SrAuIn₂Ge (space group No. 107) by r²SCAN -> plasma energy 4.4 eV, root mean square Fermi speed 0.93 ×10⁶ m/s, states of both spins at Fermi level 0.21 per eV per atom, electron phonon coupling lambda 0.32, transport electron phonon coupling 0.31, phonon energy below which half of the transport coupling lies 8.5 meV
CoSbTe (space group No. 31) by PBEsol+SOC -> plasma energy 2.3 eV, root mean square Fermi speed 0.35 ×10⁶ m/s, coupling weighted logarithmic mean phonon energy 19 meV, coupling weighted root mean square phonon energy 23 meV, lambda times mean square phonon energy 56 meV², phonon energy below which half of lambda lies 22 meV
ThCu₂Si₂ (space group No. 139) by r²SCAN -> plasma energy (a) 4.0 eV, plasma energy (c) 3.1 eV
SrAuAl (space group No. 198) by PBEsol+SOC -> plasma energy 2.2 eV, root mean square Fermi speed 0.44 ×10⁶ m/s, coupling weighted logarithmic mean phonon energy 9.2 meV, coupling weighted root mean square phonon energy 16 meV, lambda times mean square phonon energy 50 meV², phonon energy below which half of lambda lies 9.2 meV
ZrSn₂ (space group No. 70) by PBEsol+SOC -> plasma energy 4.5 eV, root mean square Fermi speed 0.71 ×10⁶ m/s, coupling weighted logarithmic mean phonon energy 14 meV, coupling weighted root mean square phonon energy 16 meV, lambda times mean square phonon energy 69 meV², phonon energy below which half of lambda lies 15 meV
SmPdTl (space group No. 189) by r²SCAN -> plasma energy (a) 2.8 eV, plasma energy (c) 4.5 eV
sudburyite (palladium monoantimonide) (space group No. 194) by r²SCAN -> plasma energy (a) 6.9 eV, plasma energy (c) 6.8 eV
B2 MgRh by r²SCAN -> plasma energy 7.2 eV, root mean square Fermi speed 0.81 ×10⁶ m/s, coupling weighted logarithmic mean phonon energy 15 meV, coupling weighted root mean square phonon energy 18 meV, lambda times mean square phonon energy 63 meV², phonon energy below which half of lambda lies 14 meV
Sc₂NiAg (space group No. 123) by r²SCAN -> plasma energy 5.6 eV, root mean square Fermi speed 0.54 ×10⁶ m/s, states of both spins at Fermi level 0.71 per eV per atom, electron phonon coupling lambda 0.50, transport electron phonon coupling 0.58, phonon energy below which half of the transport coupling lies 9.2 meV
CrP2 (space group C2/m) by r²SCAN -> plasma energy 2.2 eV, root mean square Fermi speed 0.34 ×10⁶ m/s, coupling weighted logarithmic mean phonon energy 33 meV, coupling weighted root mean square phonon energy 37 meV, lambda times mean square phonon energy 290 meV², phonon energy below which half of lambda lies 33 meV
Pt2CuIn (space group P4/mmm) by PBEsol+SOC -> plasma energy 4.7 eV, root mean square Fermi speed 0.69 ×10⁶ m/s, states of both spins at Fermi level 0.27 per eV per atom, electron phonon coupling lambda 0.15, transport electron phonon coupling 0.16, phonon energy below which half of the transport coupling lies 12 meV
MnPdAs (space group No. 189) by GGA-PBEsol -> plasma energy (carriers by spin, majority) 3.3 eV, states at Fermi level (carriers by spin, majority) 0.23 per eV per atom, electron phonon coupling lambda (carriers by spin, majority) 0.69, transport electron phonon coupling (carriers by spin, majority) 0.75, plasma energy (carriers by spin, minority) 1.3 eV, states at Fermi level (carriers by spin, minority) 0.23 per eV per atom
Ca₂Ir₂Cu (space group No. 71) by r²SCAN -> plasma energy (a) 2.5 eV, plasma energy (b) 7.0 eV, plasma energy (c) 2.0 eV
Mg₄RuIrGe₂ (space group No. 187) by PBEsol+SOC -> plasma energy 4.7 eV, root mean square Fermi speed 0.50 ×10⁶ m/s, coupling weighted logarithmic mean phonon energy 13 meV, coupling weighted root mean square phonon energy 18 meV, lambda times mean square phonon energy 180 meV², phonon energy below which half of lambda lies 11 meV
TiW₇ (space group No. 123) by r²SCAN -> plasma energy 6.1 eV, root mean square Fermi speed 0.81 ×10⁶ m/s, states of both spins at Fermi level 0.34 per eV per atom, electron phonon coupling lambda 0.17, transport electron phonon coupling 0.18, phonon energy below which half of the transport coupling lies 21 meV
Ti₅CN₄ (space group No. 71) by r²SCAN -> plasma energy (a) 6.6 eV, plasma energy (b) 7.1 eV, plasma energy (c) 6.4 eV
Os (space group P63/mmc) by r²SCAN -> plasma energy 8.6 eV, root mean square Fermi speed 0.83 ×10⁶ m/s, states of both spins at Fermi level 0.57 per eV per atom, electron phonon coupling lambda 0.44, transport electron phonon coupling 0.49, phonon energy below which half of the transport coupling lies 20 meV [measured: electron–phonon coupling constant 0.39 (by McMillan's formula, from Tc and Debye temperature, mu* = 0.13)]
Ti₃SnC₂ MAX phase (space group No. 194) by r²SCAN -> plasma energy (a) 4.2 eV, plasma energy (c) 3.5 eV
Hf₃Te₂ (space group No. 139) by r²SCAN -> plasma energy (a) 3.6 eV, plasma energy (c) 0.91 eV
LiTbCu₂P₂ (space group No. 164) by r²SCAN -> plasma energy 2.0 eV, root mean square Fermi speed 0.64 ×10⁶ m/s, coupling weighted logarithmic mean phonon energy 16 meV, coupling weighted root mean square phonon energy 22 meV, lambda times mean square phonon energy 61 meV², phonon energy below which half of lambda lies 15 meV
Cr3Si-type Nb₃Sb by PBEsol+SOC -> plasma energy 2.3 eV, root mean square Fermi speed 0.34 ×10⁶ m/s, coupling weighted logarithmic mean phonon energy 20 meV, coupling weighted root mean square phonon energy 22 meV, lambda times mean square phonon energy 140 meV², phonon energy below which half of lambda lies 21 meV
ThPtGa (space group No. 189) by PBEsol+SOC -> plasma energy 2.6 eV, root mean square Fermi speed 0.39 ×10⁶ m/s, coupling weighted logarithmic mean phonon energy 10 meV, coupling weighted root mean square phonon energy 12 meV, lambda times mean square phonon energy 36 meV², phonon energy below which half of lambda lies 11 meV
Pr3Ni4Ge4 (space group Immm) by r²SCAN -> plasma energy 3.5 eV, root mean square Fermi speed 0.36 ×10⁶ m/s, states of both spins at Fermi level 0.67 per eV per atom, electron phonon coupling lambda 0.55, transport electron phonon coupling 0.58, phonon energy below which half of the transport coupling lies 12 meV
WAl₁₂ (space group No. 204) by r²SCAN -> plasma energy 3.7 eV, root mean square Fermi speed 0.59 ×10⁶ m/s, states of both spins at Fermi level 0.25 per eV per atom, electron phonon coupling lambda 0.30, transport electron phonon coupling 0.29, phonon energy below which half of the transport coupling lies 28 meV
PrPtSb (space group No. 186) by r²SCAN -> plasma energy 2.4 eV, root mean square Fermi speed 0.45 ×10⁶ m/s, coupling weighted logarithmic mean phonon energy 8.2 meV, coupling weighted root mean square phonon energy 11 meV, lambda times mean square phonon energy 32 meV², phonon energy below which half of lambda lies 7.4 meV
NdNiGa (space group No. 62) by r²SCAN -> plasma energy (a) 2.7 eV, plasma energy (b) 2.8 eV, plasma energy (c) 2.7 eV
YPt₄Au (space group No. 216) by r²SCAN -> plasma energy 5.3 eV, root mean square Fermi speed 0.66 ×10⁶ m/s, states of both spins at Fermi level 0.43 per eV per atom, electron phonon coupling lambda 0.56, transport electron phonon coupling 0.59, phonon energy below which half of the transport coupling lies 6.2 meV
NdPdAs (space group No. 194) by r²SCAN -> plasma energy 2.0 eV, root mean square Fermi speed 0.33 ×10⁶ m/s, coupling weighted logarithmic mean phonon energy 9.5 meV, coupling weighted root mean square phonon energy 12 meV, lambda times mean square phonon energy 45 meV², phonon energy below which half of lambda lies 10 meV
LuNiAl (space group No. 189) by r²SCAN -> plasma energy (a) 3.7 eV, plasma energy (c) 5.7 eV
Ca₃Pd₂Ga₂ (space group No. 57) by GGA-PBEsol -> plasma energy 2.3 eV, root mean square Fermi speed 0.31 ×10⁶ m/s, coupling weighted logarithmic mean phonon energy 12 meV, coupling weighted root mean square phonon energy 15 meV, lambda times mean square phonon energy 58 meV², phonon energy below which half of lambda lies 12 meV
Sc4As2PS (space group P2/m) by r²SCAN -> plasma energy 4.0 eV, root mean square Fermi speed 0.71 ×10⁶ m/s, states of both spins at Fermi level 0.23 per eV per atom, electron phonon coupling lambda 0.18, transport electron phonon coupling 0.23, phonon energy below which half of the transport coupling lies 29 meV
cubic BaNbO₃ by r²SCAN -> plasma energy 4.7 eV, root mean square Fermi speed 0.68 ×10⁶ m/s, states of both spins at Fermi level 0.25 per eV per atom, electron phonon coupling lambda 0.20, transport electron phonon coupling 0.25, phonon energy below which half of the transport coupling lies 48 meV